{"compound": "4H-silicon carbide", "space_group": "P63mc", "system": "arsenic atom occupying a silicon lattice site (As_Si), 4H, Si(k) site, q = +1, defect concentration 1×10²⁰ cm⁻³, free-carrier scattering neglected", "method": "HSE06 (partly with r2SCAN force constants) + T-matrix and Boltzmann transport", "remark": "the same calculation in r2SCAN missed its lab check on dopants that give free carriers; the defect's scattering is probably a little low", "mean phonon-defect scattering rate from the force-constant change alone (2 THz) [ns⁻¹]": 0.0025, "mean phonon-defect scattering rate from the force-constant change alone (3 THz) [ns⁻¹]": 0.016, "mean phonon-defect scattering rate from the force-constant change alone (4 THz) [ns⁻¹]": 0.057, "mean phonon-defect scattering rate from the force-constant change alone (6 THz) [ns⁻¹]": 0.32, "mean phonon-defect scattering rate from the force-constant change alone (8 THz) [ns⁻¹]": 1.8, "mean phonon-defect scattering rate from the force-constant change alone (12 THz) [ns⁻¹]": 4.4}
{"compound": "aluminum nitride", "system": "rhenium atom occupying an aluminum lattice site (Re_Al), charge state +2, 2 unpaired electrons, free-carrier scattering neglected, defect concentration 1 × 10²⁰ cm⁻³", "method": "PBEsol (partly with r2SCAN force constants) + T-matrix and Boltzmann transport", "remark": "the same calculation in r2SCAN missed its lab check on dopants that give free carriers; the defect's scattering is probably a little low; leaves out scattering by the defect's spin or reorientation", "mean phonon-defect scattering rate from the force-constant change alone (2 THz) [ns⁻¹]": 1.1, "mean phonon-defect scattering rate from the force-constant change alone (3 THz) [ns⁻¹]": 8.5, "mean phonon-defect scattering rate from the force-constant change alone (4 THz) [ns⁻¹]": 60, "mean phonon-defect scattering rate from the force-constant change alone (6 THz) [ns⁻¹]": 60, "mean phonon-defect scattering rate from the force-constant change alone (8 THz) [ns⁻¹]": 81, "mean phonon-defect scattering rate from the force-constant change alone (12 THz) [ns⁻¹]": 91}
{"compound": "zinc-blende AlP", "space_group": "F-43m", "system": "F on P's site, neutral, F relaxed off the site, like an interstitial beside a vacancy, 1e20 defects/cm³", "method": "PBEsol (partly with r2SCAN force constants) + T-matrix and Boltzmann transport", "remark": "the same calculation in r2SCAN missed its lab check", "mean phonon-defect scattering rate from the force-constant change alone (1 THz) [ns⁻¹]": 0.50, "mean phonon-defect scattering rate from the force-constant change alone (1.5 THz) [ns⁻¹]": 4.2, "mean phonon-defect scattering rate from the force-constant change alone (2 THz) [ns⁻¹]": 42, "mean phonon-defect scattering rate from the force-constant change alone (3 THz) [ns⁻¹]": 100, "mean phonon-defect scattering rate from the force-constant change alone (4 THz) [ns⁻¹]": 94, "mean phonon-defect scattering rate from the force-constant change alone (6 THz) [ns⁻¹]": 120}
{"compound": "gallium arsenide", "system": "oxygen atom occupying an arsenic lattice site (O_As), 1×10²⁰ cm⁻³ defects in the -1 charge state, O displaced from the lattice site on relaxation, without phonon–carrier scattering", "method": "HSE06 (partly with r2SCAN force constants) + T-matrix and Boltzmann transport", "remark": "the same calculation in r2SCAN missed its lab check on dopants that give free carriers; the defect's scattering is probably a little low; from a small supercell, whose images affect the defect strongly", "mean phonon-defect scattering rate from the force-constant change alone (0.5 THz) [ns⁻¹]": 0.66, "mean phonon-defect scattering rate from the force-constant change alone (1 THz) [ns⁻¹]": 51, "mean phonon-defect scattering rate from the force-constant change alone (1.5 THz) [ns⁻¹]": 59, "mean phonon-defect scattering rate from the force-constant change alone (2 THz) [ns⁻¹]": 63, "mean phonon-defect scattering rate from the force-constant change alone (3 THz) [ns⁻¹]": 100, "mean phonon-defect scattering rate from the force-constant change alone (4 THz) [ns⁻¹]": 77}
{"compound": "α-Ga2O3", "space_group": "R-3c", "system": "As on Ga's site, neutral, 1e20 defects/cm³", "method": "PBEsol (partly with r2SCAN force constants) + T-matrix and Boltzmann transport", "remark": "the same calculation in r2SCAN missed its lab check", "mean phonon-defect scattering rate from the force-constant change alone (1.5 THz) [ns⁻¹]": 0.99, "mean phonon-defect scattering rate from the force-constant change alone (2 THz) [ns⁻¹]": 3.6, "mean phonon-defect scattering rate from the force-constant change alone (3 THz) [ns⁻¹]": 46, "mean phonon-defect scattering rate from the force-constant change alone (4 THz) [ns⁻¹]": 64, "mean phonon-defect scattering rate from the force-constant change alone (6 THz) [ns⁻¹]": 20, "mean phonon-defect scattering rate from the force-constant change alone (8 THz) [ns⁻¹]": 64}
{"compound": "zinc-blende GeSi", "space_group": "F-43m", "system": "boron interstitial (B_i), ordered approximant, net defect charge +1 e, 1×10²⁶ defects/m³, e-ph scattering omitted", "method": "HSE06 (partly with r2SCAN force constants) + T-matrix and Boltzmann transport", "remark": "the same calculation in r2SCAN missed its lab check on dopants that give free carriers; from a small supercell, whose images affect the defect strongly; the real, disordered material conducts heat much less well", "mean phonon-defect scattering rate from the force-constant change alone (0.5 THz) [ns⁻¹]": 0.0011, "mean phonon-defect scattering rate from the force-constant change alone (1 THz) [ns⁻¹]": 0.027, "mean phonon-defect scattering rate from the force-constant change alone (1.5 THz) [ns⁻¹]": 0.21, "mean phonon-defect scattering rate from the force-constant change alone (2 THz) [ns⁻¹]": 1.3, "mean phonon-defect scattering rate from the force-constant change alone (3 THz) [ns⁻¹]": 36, "mean phonon-defect scattering rate from the force-constant change alone (4 THz) [ns⁻¹]": 94}
{"compound": "magnesium oxide", "system": "germanium atom occupying a magnesium lattice site (Ge_Mg), defect charge +2, concentration 1e20 cm⁻³, carrier-phonon scattering not included", "method": "HSE06 (partly with r2SCAN force constants) + T-matrix and Boltzmann transport", "remark": "the same calculation in r2SCAN missed its lab check on dopants that give free carriers; the defect's scattering is probably a little low", "mean phonon-defect scattering rate from the force-constant change alone (2 THz) [ns⁻¹]": 0.20, "mean phonon-defect scattering rate from the force-constant change alone (3 THz) [ns⁻¹]": 0.94, "mean phonon-defect scattering rate from the force-constant change alone (4 THz) [ns⁻¹]": 2.5, "mean phonon-defect scattering rate from the force-constant change alone (6 THz) [ns⁻¹]": 35, "mean phonon-defect scattering rate from the force-constant change alone (8 THz) [ns⁻¹]": 89, "mean phonon-defect scattering rate from the force-constant change alone (12 THz) [ns⁻¹]": 140}
{"compound": "zinc oxide", "system": "phosphorus atom occupying an oxygen lattice site (P_O), defect charge -1, concentration 1e20 cm⁻³, carrier-phonon scattering not included", "method": "r2SCAN + T-matrix and Boltzmann transport", "remark": "this method missed its lab check on dopants that give free carriers; the defect's scattering is probably a little low; the change in the bonds probably reaches beyond the atoms calculated; the longest shear waves are probably too slow", "mean phonon-defect scattering rate from the force-constant change alone (0.5 THz) [ns⁻¹]": 0.035, "mean phonon-defect scattering rate from the force-constant change alone (1 THz) [ns⁻¹]": 0.56}
{"compound": "wurtzite GaN", "space_group": "P63mc", "system": "Br on N's site, charge +2, no free-carrier scattering, 1e20 defects/cm³", "method": "HSE06 (partly with r2SCAN force constants) + T-matrix and Boltzmann transport", "remark": "the same calculation in r2SCAN missed its lab check on dopants that give free carriers; the defect's scattering is probably a little low", "mean phonon-defect scattering rate from the force-constant change alone (1 THz) [ns⁻¹]": 0.054, "mean phonon-defect scattering rate from the force-constant change alone (1.5 THz) [ns⁻¹]": 0.31, "mean phonon-defect scattering rate from the force-constant change alone (2 THz) [ns⁻¹]": 1.2, "mean phonon-defect scattering rate from the force-constant change alone (3 THz) [ns⁻¹]": 49, "mean phonon-defect scattering rate from the force-constant change alone (4 THz) [ns⁻¹]": 94, "mean phonon-defect scattering rate from the force-constant change alone (6 THz) [ns⁻¹]": 83}
{"compound": "rutile germanium dioxide", "space_group": "P42/mnm", "system": "gallium atom occupying a germanium lattice site (Ga_Ge), defect charge -1, concentration 1e20 cm⁻³, carrier-phonon scattering not included", "method": "HSE06 (partly with r2SCAN force constants) + T-matrix and Boltzmann transport", "remark": "the same calculation in r2SCAN missed its lab check on dopants that give free carriers; the defect's scattering is probably a little low", "mean phonon-defect scattering rate from the force-constant change alone (1.5 THz) [ns⁻¹]": 0.026, "mean phonon-defect scattering rate from the force-constant change alone (2 THz) [ns⁻¹]": 0.084, "mean phonon-defect scattering rate from the force-constant change alone (3 THz) [ns⁻¹]": 0.62, "mean phonon-defect scattering rate from the force-constant change alone (4 THz) [ns⁻¹]": 5.8, "mean phonon-defect scattering rate from the force-constant change alone (6 THz) [ns⁻¹]": 21, "mean phonon-defect scattering rate from the force-constant change alone (8 THz) [ns⁻¹]": 25}
{"compound": "C", "space_group": "Fd-3m", "system": "interstitial F, neutral, 1 unpaired electron, 1e20 defects/cm³", "method": "HSE06 (partly with r2SCAN force constants) + T-matrix and Boltzmann transport", "remark": "the same calculation in r2SCAN missed its lab check; leaves out scattering by the defect's spin or reorientation; from a small supercell, whose images affect the defect strongly; rough, as an atom is too loosely held to be harmonic", "mean phonon-defect scattering rate from the force-constant change alone (4 THz) [ns⁻¹]": 0.70, "mean phonon-defect scattering rate from the force-constant change alone (6 THz) [ns⁻¹]": 7.2, "mean phonon-defect scattering rate from the force-constant change alone (8 THz) [ns⁻¹]": 130, "mean phonon-defect scattering rate from the force-constant change alone (12 THz) [ns⁻¹]": 92, "mean phonon-defect scattering rate from the force-constant change alone (16 THz) [ns⁻¹]": 100, "mean phonon-defect scattering rate from the force-constant change alone (24 THz) [ns⁻¹]": 95}
{"compound": "gallium phosphide", "system": "silicon atom occupying a phosphorus lattice site (Si_P), defect charge -1, concentration 1e20 cm⁻³, carrier-phonon scattering not included", "method": "PBEsol (partly with r2SCAN force constants) + T-matrix and Boltzmann transport", "remark": "the same calculation in r2SCAN missed its lab check on dopants that give free carriers; the defect's scattering is probably a little low", "mean phonon-defect scattering rate from the force-constant change alone (0.5 THz) [ns⁻¹]": 0.0013, "mean phonon-defect scattering rate from the force-constant change alone (1 THz) [ns⁻¹]": 0.026, "mean phonon-defect scattering rate from the force-constant change alone (1.5 THz) [ns⁻¹]": 0.20, "mean phonon-defect scattering rate from the force-constant change alone (2 THz) [ns⁻¹]": 1.6, "mean phonon-defect scattering rate from the force-constant change alone (3 THz) [ns⁻¹]": 24}
{"compound": "bixbyite indium oxide", "system": "chlorine atom occupying an oxygen lattice site (Cl_O), defect charge +1, concentration 1e20 cm⁻³, carrier-phonon scattering not included", "method": "PBEsol (partly with r2SCAN force constants) + T-matrix and Boltzmann transport", "remark": "the same calculation in r2SCAN missed its lab check on dopants that give free carriers; the defect's scattering is probably a little low", "mean phonon-defect scattering rate from the force-constant change alone (0.5 THz) [ns⁻¹]": 0.020, "mean phonon-defect scattering rate from the force-constant change alone (1 THz) [ns⁻¹]": 0.34, "mean phonon-defect scattering rate from the force-constant change alone (1.5 THz) [ns⁻¹]": 2.2, "mean phonon-defect scattering rate from the force-constant change alone (2 THz) [ns⁻¹]": 13, "mean phonon-defect scattering rate from the force-constant change alone (3 THz) [ns⁻¹]": 46, "mean phonon-defect scattering rate from the force-constant change alone (4 THz) [ns⁻¹]": 41}
{"compound": "cubic boron nitride", "system": "silicon interstitial (Si_i), neutral point defects, number density 1·10²⁰ cm⁻³", "method": "PBEsol (partly with r2SCAN force constants) + T-matrix and Boltzmann transport", "remark": "the same calculation in r2SCAN missed its lab check; from a small supercell, whose images affect the defect strongly", "mean phonon-defect scattering rate from the force-constant change alone (3 THz) [ns⁻¹]": 10, "mean phonon-defect scattering rate from the force-constant change alone (4 THz) [ns⁻¹]": 69, "mean phonon-defect scattering rate from the force-constant change alone (6 THz) [ns⁻¹]": 360, "mean phonon-defect scattering rate from the force-constant change alone (8 THz) [ns⁻¹]": 110, "mean phonon-defect scattering rate from the force-constant change alone (12 THz) [ns⁻¹]": 190, "mean phonon-defect scattering rate from the force-constant change alone (16 THz) [ns⁻¹]": 190}
{"compound": "sapphire (alumina)", "system": "phosphorus atom occupying an oxygen lattice site (P_O), charge 0, 1 unpaired e⁻, defect conc. 1E20/cm³", "method": "PBEsol (partly with r2SCAN force constants) + T-matrix and Boltzmann transport", "remark": "the same calculation in r2SCAN missed its lab check; leaves out scattering by the defect's spin or reorientation", "mean phonon-defect scattering rate from the force-constant change alone (2 THz) [ns⁻¹]": 1.4, "mean phonon-defect scattering rate from the force-constant change alone (3 THz) [ns⁻¹]": 8.4, "mean phonon-defect scattering rate from the force-constant change alone (4 THz) [ns⁻¹]": 40, "mean phonon-defect scattering rate from the force-constant change alone (6 THz) [ns⁻¹]": 190, "mean phonon-defect scattering rate from the force-constant change alone (8 THz) [ns⁻¹]": 170, "mean phonon-defect scattering rate from the force-constant change alone (12 THz) [ns⁻¹]": 190}
{"compound": "ZnInGaO4", "space_group": "R3m", "system": "Hf on Ga's site, ordered model, charge +1, no free-carrier scattering, 1e20 defects/cm³", "method": "HSE06 (partly with r2SCAN force constants) + T-matrix and Boltzmann transport", "remark": "the same calculation in r2SCAN missed its lab check on dopants that give free carriers; the defect's scattering is probably a little low; the real, disordered material conducts heat much less well", "mean phonon-defect scattering rate from the force-constant change alone (0.5 THz) [ns⁻¹]": 0.0035, "mean phonon-defect scattering rate from the force-constant change alone (1 THz) [ns⁻¹]": 0.054, "mean phonon-defect scattering rate from the force-constant change alone (1.5 THz) [ns⁻¹]": 0.28, "mean phonon-defect scattering rate from the force-constant change alone (2 THz) [ns⁻¹]": 0.96, "mean phonon-defect scattering rate from the force-constant change alone (3 THz) [ns⁻¹]": 31, "mean phonon-defect scattering rate from the force-constant change alone (4 THz) [ns⁻¹]": 19}
{"compound": "zinc-blende boron phosphide", "space_group": "F-43m", "system": "silicon interstitial (Si_i), neutral point defects, number density 1·10²⁰ cm⁻³", "method": "r2SCAN + T-matrix and Boltzmann transport", "remark": "this method missed its lab check", "mean phonon-defect scattering rate from the force-constant change alone (1.5 THz) [ns⁻¹]": 0.11, "mean phonon-defect scattering rate from the force-constant change alone (2 THz) [ns⁻¹]": 0.36, "mean phonon-defect scattering rate from the force-constant change alone (3 THz) [ns⁻¹]": 2.4, "mean phonon-defect scattering rate from the force-constant change alone (4 THz) [ns⁻¹]": 13, "mean phonon-defect scattering rate from the force-constant change alone (6 THz) [ns⁻¹]": 160, "mean phonon-defect scattering rate from the force-constant change alone (8 THz) [ns⁻¹]": 120}
{"compound": "indium arsenide", "system": "hafnium atom occupying an indium lattice site (Hf_In), defect charge +1, concentration 1e20 cm⁻³, carrier-phonon scattering not included", "method": "PBEsol (partly with r2SCAN force constants) + T-matrix and Boltzmann transport", "remark": "the same calculation in r2SCAN missed its lab check on dopants that give free carriers; the defect's scattering is probably a little low; the host's gap nearly or wholly closes in this functional", "mean phonon-defect scattering rate from the force-constant change alone (0.5 THz) [ns⁻¹]": 0.21, "mean phonon-defect scattering rate from the force-constant change alone (1 THz) [ns⁻¹]": 9.9, "mean phonon-defect scattering rate from the force-constant change alone (1.5 THz) [ns⁻¹]": 49, "mean phonon-defect scattering rate from the force-constant change alone (2 THz) [ns⁻¹]": 35}
{"compound": "aluminum arsenide", "system": "hydrogen atom occupying an arsenic lattice site (H_As), q = 0, H displaced into an interstitial–vacancy-like geometry, n_def = 1 × 10²⁰ cm⁻³", "method": "r2SCAN + T-matrix and Boltzmann transport", "remark": "this method missed its lab check", "mean phonon-defect scattering rate from the force-constant change alone (0.5 THz) [ns⁻¹]": 0.075, "mean phonon-defect scattering rate from the force-constant change alone (1 THz) [ns⁻¹]": 1.9, "mean phonon-defect scattering rate from the force-constant change alone (1.5 THz) [ns⁻¹]": 39, "mean phonon-defect scattering rate from the force-constant change alone (2 THz) [ns⁻¹]": 160, "mean phonon-defect scattering rate from the force-constant change alone (3 THz) [ns⁻¹]": 73, "mean phonon-defect scattering rate from the force-constant change alone (4 THz) [ns⁻¹]": 89}
{"compound": "AlSb", "space_group": "F-43m", "system": "Sn on Sb's site, charge -1, no free-carrier scattering, 1e20 defects/cm³", "method": "r2SCAN + T-matrix and Boltzmann transport", "remark": "this method missed its lab check on dopants that give free carriers; the defect's scattering is probably a little low; the change in the bonds probably reaches beyond the atoms calculated", "mean phonon-defect scattering rate from the force-constant change alone (0.5 THz) [ns⁻¹]": 0.0045, "mean phonon-defect scattering rate from the force-constant change alone (1 THz) [ns⁻¹]": 0.083, "mean phonon-defect scattering rate from the force-constant change alone (1.5 THz) [ns⁻¹]": 1.5, "mean phonon-defect scattering rate from the force-constant change alone (2 THz) [ns⁻¹]": 13, "mean phonon-defect scattering rate from the force-constant change alone (3 THz) [ns⁻¹]": 12}
{"compound": "wurtzite BeO", "space_group": "P63mc", "system": "As on O's site, charge -1, no free-carrier scattering, 1e20 defects/cm³", "method": "HSE06 (partly with r2SCAN force constants) + T-matrix and Boltzmann transport", "remark": "the same calculation in r2SCAN missed its lab check on dopants that give free carriers; the defect's scattering is probably a little low; the change in the bonds probably reaches beyond the atoms calculated", "mean phonon-defect scattering rate from the force-constant change alone (3 THz) [ns⁻¹]": 0.90, "mean phonon-defect scattering rate from the force-constant change alone (4 THz) [ns⁻¹]": 3.2, "mean phonon-defect scattering rate from the force-constant change alone (6 THz) [ns⁻¹]": 23, "mean phonon-defect scattering rate from the force-constant change alone (8 THz) [ns⁻¹]": 110, "mean phonon-defect scattering rate from the force-constant change alone (12 THz) [ns⁻¹]": 140, "mean phonon-defect scattering rate from the force-constant change alone (16 THz) [ns⁻¹]": 120}
{"compound": "baddeleyite-type hafnium oxide", "system": "nickel interstitial (Ni_i), defect charge +2, concentration 1e20 cm⁻³, carrier-phonon scattering not included", "method": "r2SCAN + T-matrix and Boltzmann transport", "remark": "this method missed its lab check on dopants that give free carriers; the defect's scattering is probably a little low; the host's anharmonic force constants fit less well than usual", "mean phonon-defect scattering rate from the force-constant change alone (1.5 THz) [ns⁻¹]": 3.2, "mean phonon-defect scattering rate from the force-constant change alone (2 THz) [ns⁻¹]": 8.1, "mean phonon-defect scattering rate from the force-constant change alone (3 THz) [ns⁻¹]": 34, "mean phonon-defect scattering rate from the force-constant change alone (4 THz) [ns⁻¹]": 66, "mean phonon-defect scattering rate from the force-constant change alone (6 THz) [ns⁻¹]": 110, "mean phonon-defect scattering rate from the force-constant change alone (8 THz) [ns⁻¹]": 97}
{"compound": "indium nitride", "system": "germanium atom occupying an indium lattice site (Ge_In), defect charge +1, concentration 1e20 cm⁻³, carrier-phonon scattering not included", "method": "HSE06 (partly with r2SCAN force constants) + T-matrix and Boltzmann transport", "remark": "the same calculation in r2SCAN missed its lab check on dopants that give free carriers; the defect's scattering is probably a little low", "mean phonon-defect scattering rate from the force-constant change alone (0.5 THz) [ns⁻¹]": 0.0070, "mean phonon-defect scattering rate from the force-constant change alone (1 THz) [ns⁻¹]": 0.11, "mean phonon-defect scattering rate from the force-constant change alone (1.5 THz) [ns⁻¹]": 0.58, "mean phonon-defect scattering rate from the force-constant change alone (2 THz) [ns⁻¹]": 2.0, "mean phonon-defect scattering rate from the force-constant change alone (3 THz) [ns⁻¹]": 22, "mean phonon-defect scattering rate from the force-constant change alone (4 THz) [ns⁻¹]": 35}
{"compound": "zinc-blende InP", "space_group": "F-43m", "system": "Ca on In's site, charge -1, no free-carrier scattering, 1e20 defects/cm³", "method": "HSE06 (partly with r2SCAN force constants) + T-matrix and Boltzmann transport", "remark": "the same calculation in r2SCAN missed its lab check on dopants that give free carriers; the defect's scattering is probably a little low", "mean phonon-defect scattering rate from the force-constant change alone (0.5 THz) [ns⁻¹]": 0.12, "mean phonon-defect scattering rate from the force-constant change alone (1 THz) [ns⁻¹]": 3.7, "mean phonon-defect scattering rate from the force-constant change alone (1.5 THz) [ns⁻¹]": 120, "mean phonon-defect scattering rate from the force-constant change alone (2 THz) [ns⁻¹]": 61, "mean phonon-defect scattering rate from the force-constant change alone (3 THz) [ns⁻¹]": 35}